Task: estimate the r2SCAN meta-GGA result for a pair of substitutional Al and P atoms on the Mo sublattice of Mo [Im-3m, No. 229] (108-site supercell, 4.47 Å apart, on lattice sites 4.46 Å apart, sharing 2 host neighbours).
Answer: V_rel(pair) − ΣV_rel(isolated defects) -0.1 Å3, maximum displacement d_max of the host atoms 0.05 Å, q_Bader(Al) 1.05 e, d_min(Al-Mo) 2.76 Å, distance of the aluminum atom from its nominal lattice position 0.00 Å and q_Bader(P) -1.01 e

Task: estimate the r2SCAN meta-GGA result for interstitial N paired with F sitting off-centre in the Ru vacancy in ruthenium [P6_3/mmc] (supercell of 96 sites, d(F–N) = 2.47 Å, no host neighbors in common, CN(F–Ru) = 3, CN(N–Ru) = 5).
Answer: V_rel(pair) − ΣV_rel(isolated defects) -2.3 Å3, maximum displacement d_max of the host atoms 0.10 Å, q_Bader(F) -0.69 e, d_min(F-Ru) 2.15 Å, distance of the fluorine atom from its nominal lattice position 0.66 Å and q_Bader(N) -0.99 e